Task: estimate the rev-vdW-DF2 result for aluminum antimonide (AlSb).
Answer: bulk modulus 51 GPa
As measured, it has a bulk modulus of 58.1 GPa.